DFT results

Task: estimate the r²SCAN+rVV10 result for monoclinic Ac2K2NpS6 (C2/m).
Answer: electron density-of-states effective mass 8.8 mₑ, effective density of states in the conduction band at room temperature 6.6e+20 cm^-3, separation between the lowest conduction band and the next one of the same spin 0.00 eV, opposite-spin CB edge relative to the overall CB minimum 0.61 eV, hole effective mass 5.6 mₑ and mdh* 5.4 mₑ

Q: What does r²SCAN+rVV10 give for tetragonal Cl5Cs2SeTa (I4mm)?
A: The electron density-of-states effective mass is 3.0 mₑ, the effective density of states in the conduction band at room temperature is 1.3e+20 cm^-3, the ΔE to next CB is 0.48 eV, the hole effective mass is 1.8 mₑ, the mdh* is 2.8 mₑ and the hole effective density of states (Nv) at room temperature is 1.2e+20 cm^-3.

Task: estimate the r²SCAN+U+rVV10 result for trigonal AgBr8Cs3Mn2 (P-3m1).
Answer: electron density-of-states effective mass 0.49 mₑ, effective density of states in the conduction band at room temperature 8.7e+18 cm^-3, separation between the lowest conduction band and the next one of the same spin 0.60 eV, hole effective mass 2.0 mₑ, mdh* 3.6 mₑ and hole effective density of states (Nv) at room temperature 1.7e+20 cm^-3

Q: What does r²SCAN give for CsTl2Cu2F7 (Immm)?
A: The electron density-of-states effective mass is 6.5 mₑ, the effective density of states in the conduction band at room temperature is 4.2e+20 cm^-3, the separation between the lowest conduction band and the next one of the same spin is 0.05 eV, the hole effective mass is 2.0 mₑ, the mdh* is 3.7 mₑ and the hole effective density of states (Nv) at room temperature is 1.8e+20 cm^-3.

Q: What does r²SCAN+rVV10 give for monoclinic Pa2RbS8Sb (Cm)?
A: The electron density-of-states effective mass is 18 mₑ, the effective density of states in the conduction band at room temperature is 2e+21 cm^-3, the ΔE to next CB is 0.01 eV, the hole effective mass is 0.70 mₑ, the mdh* is 8.3 mₑ and the hole effective density of states (Nv) at room temperature is 6e+20 cm^-3.

Task: estimate the r²SCAN result for three-layer Aurivillius Bi2La2O12Ti3.
Answer: electron density-of-states effective mass 1.1 mₑ, effective density of states in the conduction band at room temperature 2.8e+19 cm^-3, ΔE to next CB 0.26 eV, hole effective mass 2.0 mₑ, mdh* 3.1 mₑ and hole effective density of states (Nv) at room temperature 1.4e+20 cm^-3

Task: estimate the r²SCAN+rVV10 result for monoclinic Cu2NpSe5Sr2 (C2/m).
Answer: electron density-of-states effective mass 3.7 mₑ, effective density of states in the conduction band at room temperature 1.8e+20 cm^-3, separation between the lowest conduction band and the next one of the same spin 0.05 eV, hole effective mass 1.3 mₑ, mdh* 1.9 mₑ and hole effective density of states (Nv) at room temperature 6.5e+19 cm^-3

Task: estimate the r²SCAN+U result for monoclinic AlCoLi2O4 (C2/m).
Answer: electron density-of-states effective mass 4.0 mₑ, effective density of states in the conduction band at room temperature 2e+20 cm^-3, ΔE to next CB 0.41 eV, hole effective mass 5.1 mₑ, mdh* 5.7 mₑ and hole effective density of states (Nv) at room temperature 3.4e+20 cm^-3

Task: estimate the r²SCAN+rVV10 result for rhombohedral Ba2BiI (R-3m).
Answer: electron density-of-states effective mass 0.98 mₑ, effective density of states in the conduction band at room temperature 2.4e+19 cm^-3, ΔE to next CB 1.75 eV, hole effective mass 1.8 mₑ, mdh* 3.7 mₑ and hole effective density of states (Nv) at room temperature 1.8e+20 cm^-3

Task: estimate the r²SCAN result for monoclinic Ag2As3 (C2/m).
Answer: electron density-of-states effective mass 0.82 mₑ, effective density of states in the conduction band at room temperature 1.9e+19 cm^-3, ΔE to next CB 0.47 eV, hole effective mass 0.68 mₑ, mdh* 2.5 mₑ and hole effective density of states (Nv) at room temperature 9.8e+19 cm^-3

Q: What does r²SCAN give for orthorhombic GaLi3P2 (Ibam)?
A: The electron density-of-states effective mass is 0.37 mₑ, the effective density of states in the conduction band at room temperature is 5.7e+18 cm^-3, the ΔE to next CB is 1.32 eV, the hole effective mass is 0.56 mₑ, the mdh* is 1.6 mₑ and the hole effective density of states (Nv) at room temperature is 5e+19 cm^-3.

Task: estimate the r²SCAN result for Cs3Tm(PO4)2 (P-3m1).
Answer: electron density-of-states effective mass 0.50 mₑ, effective density of states in the conduction band at room temperature 9e+18 cm^-3, ΔE to next CB 0.52 eV, hole effective mass 5.5 mₑ, mdh* 12 mₑ and hole effective density of states (Nv) at room temperature 1.1e+21 cm^-3

Q: What does r²SCAN+U+rVV10 give for monoclinic Al2Cl8Fe (C2/m)?
A: The electron density-of-states effective mass is 24 mₑ, the effective density of states in the conduction band at room temperature is 2.9e+21 cm^-3, the separation between the lowest conduction band and the next one of the same spin is 0.16 eV, the mdh* is 21 mₑ, the hole effective density of states (Nv) at room temperature is 2.3e+21 cm^-3 and the VB1–VB2 splitting in the spin channel of the VBM is 0.35 eV.

Q: What does r²SCAN give for monoclinic K3S6Sc2U (C2/m)?
A: The electron density-of-states effective mass is 1.5 mₑ, the effective density of states in the conduction band at room temperature is 4.6e+19 cm^-3, the separation between the lowest conduction band and the next one of the same spin is 0.13 eV, the hole effective mass is 16 mₑ, the mdh* is 14 mₑ and the hole effective density of states (Nv) at room temperature is 1.3e+21 cm^-3.

Task: estimate the r²SCAN result for hexagonal NO2SnY (P6_3cm).
Answer: electron density-of-states effective mass 0.37 mₑ, effective density of states in the conduction band at room temperature 5.6e+18 cm^-3, ΔE to next CB 0.58 eV, hole effective mass 3.2 mₑ, mdh* 7.9 mₑ and hole effective density of states (Nv) at room temperature 5.5e+20 cm^-3

Q: What does r²SCAN give for Mg3IrH5 (C2)?
A: The electron density-of-states effective mass is 0.99 mₑ, the effective density of states in the conduction band at room temperature is 2.5e+19 cm^-3, the ΔE to next CB is 1.24 eV, the hole effective mass is 0.32 mₑ, the mdh* is 0.54 mₑ and the hole effective density of states (Nv) at room temperature is 9.9e+18 cm^-3.

Q: What does r²SCAN give for trigonal CN2O2Pu2 (P-3m1)?
A: The electron density-of-states effective mass is 17 mₑ, the effective density of states in the conduction band at room temperature is 1.7e+21 cm^-3, the separation between the lowest conduction band and the next one of the same spin is 0.16 eV, the hole effective mass is 17 mₑ, the mdh* is 16 mₑ and the hole effective density of states (Nv) at room temperature is 1.6e+21 cm^-3.

Task: estimate the r²SCAN result for LaBS3 (Pna21).
Answer: electron density-of-states effective mass 7.5 mₑ, effective density of states in the conduction band at room temperature 5.1e+20 cm^-3, ΔE to next CB 0.00 eV, hole effective mass 3.4 mₑ, mdh* 5.5 mₑ and hole effective density of states (Nv) at room temperature 3.2e+20 cm^-3

Q: What does r²SCAN give for tetragonal Cl2F4K2Pd (I4/mmm)?
A: The electron density-of-states effective mass is 1.0 mₑ, the effective density of states in the conduction band at room temperature is 2.6e+19 cm^-3, the ΔE to next CB is 0.88 eV, the hole effective mass is 3.3 mₑ, the mdh* is 6.1 mₑ and the hole effective density of states (Nv) at room temperature is 3.8e+20 cm^-3.

Q: What does r²SCAN+U give for monoclinic CoCsF6 (C2/m)?
A: The electron density-of-states effective mass is 26 mₑ, the effective density of states in the conduction band at room temperature is 3.3e+21 cm^-3, the separation between the lowest conduction band and the next one of the same spin is 0.06 eV, the hole effective mass is 41 mₑ, the mdh* is 21 mₑ and the hole effective density of states (Nv) at room temperature is 2.5e+21 cm^-3.

Task: estimate the r²SCAN+rVV10 result for Tl2BrCl (Fm-3m).
Answer: electron density-of-states effective mass 0.48 mₑ, effective density of states in the conduction band at room temperature 8.4e+18 cm^-3, ΔE to next CB 2.82 eV, hole effective mass 0.43 mₑ, mdh* 0.88 mₑ and hole effective density of states (Nv) at room temperature 2.1e+19 cm^-3

Task: estimate the r²SCAN+rVV10 result for Tl2SnSeS (P21/m).
Answer: electron density-of-states effective mass 1.0 mₑ, effective density of states in the conduction band at room temperature 2.5e+19 cm^-3, ΔE to next CB 0.00 eV, hole effective mass 0.22 mₑ, mdh* 0.26 mₑ and hole effective density of states (Nv) at room temperature 3.3e+18 cm^-3

Q: What does r²SCAN+U give for BaV3(BO3)4 (P1)?
A: The electron density-of-states effective mass is 9.3 mₑ, the effective density of states in the conduction band at room temperature is 7.1e+20 cm^-3, the separation between the lowest conduction band and the next one of the same spin is 0.01 eV, the opposite-spin CB edge relative to the overall CB minimum is 1.21 eV, the hole effective mass is 12 mₑ and the mdh* is 9.4 mₑ.

Task: estimate the r²SCAN+rVV10 result for orthorhombic MnRb2S4Si (Fddd).
Answer: electron density-of-states effective mass 9.5 mₑ, effective density of states in the conduction band at room temperature 7.4e+20 cm^-3, separation between the lowest conduction band and the next one of the same spin 0.00 eV, hole effective mass 9.4 mₑ, mdh* 8.5 mₑ and hole effective density of states (Nv) at room temperature 6.2e+20 cm^-3

Q: What does r²SCAN give for AlPS4 (I-4)?
A: The electron density-of-states effective mass is 0.92 mₑ, the effective density of states in the conduction band at room temperature is 2.2e+19 cm^-3, the ΔE to next CB is 1.19 eV, the hole effective mass is 1.4 mₑ, the mdh* is 3.1 mₑ and the hole effective density of states (Nv) at room temperature is 1.4e+20 cm^-3.

Q: What does r²SCAN give for monoclinic Mg3O8Ta2 (C2/c)?
A: The electron density-of-states effective mass is 12 mₑ, the effective density of states in the conduction band at room temperature is 1e+21 cm^-3, the ΔE to next CB is 0.00 eV, the hole effective mass is 4.7 mₑ, the mdh* is 7.0 mₑ and the hole effective density of states (Nv) at room temperature is 4.6e+20 cm^-3.

Task: estimate the r²SCAN+U result for orthorhombic BaCoO5Yb2 (Pnma).
Answer: electron density-of-states effective mass 12 mₑ, effective density of states in the conduction band at room temperature 1e+21 cm^-3, separation between the lowest conduction band and the next one of the same spin 0.00 eV, opposite-spin CB edge relative to the overall CB minimum 0.29 eV, hole effective mass 1.8 mₑ and mdh* 3.4 mₑ

Q: What does r²SCAN+rVV10 give for orthorhombic ordered Rb0.5Li0.5NH2 (Pnma)?
A: The electron density-of-states effective mass is 0.48 mₑ, the effective density of states in the conduction band at room temperature is 8.4e+18 cm^-3, the ΔE to next CB is 0.92 eV, the hole effective mass is 3.2 mₑ, the mdh* is 4.7 mₑ and the hole effective density of states (Nv) at room temperature is 2.5e+20 cm^-3.

Task: estimate the r²SCAN result for rhombohedral F6GaNb (R-3).
Answer: electron density-of-states effective mass 14 mₑ, effective density of states in the conduction band at room temperature 1.2e+21 cm^-3, ΔE to next CB 0.02 eV, hole effective mass 1.7 mₑ, mdh* 3.7 mₑ and hole effective density of states (Nv) at room temperature 1.8e+20 cm^-3

Task: estimate the r²SCAN result for Bi6ZrO8(PO4)2 (C2).
Answer: electron density-of-states effective mass 0.70 mₑ, effective density of states in the conduction band at room temperature 1.5e+19 cm^-3, ΔE to next CB 0.50 eV, hole effective mass 3.2 mₑ, mdh* 3.8 mₑ and hole effective density of states (Nv) at room temperature 1.9e+20 cm^-3

Task: estimate the r²SCAN+rVV10 result for triclinic Br10CoEr6 (P-1).
Answer: electron density-of-states effective mass 5.1 mₑ, effective density of states in the conduction band at room temperature 2.9e+20 cm^-3, separation between the lowest conduction band and the next one of the same spin 0.61 eV, opposite-spin CB edge relative to the overall CB minimum 0.80 eV, hole effective mass 1.5 mₑ and mdh* 2.1 mₑ

Q: What does r²SCAN+rVV10 give for Ba3Te2F2 (C2/m)?
A: The electron density-of-states effective mass is 0.51 mₑ, the effective density of states in the conduction band at room temperature is 9.1e+18 cm^-3, the ΔE to next CB is 1.09 eV, the hole effective mass is 0.81 mₑ, the mdh* is 1.4 mₑ and the hole effective density of states (Nv) at room temperature is 4.2e+19 cm^-3.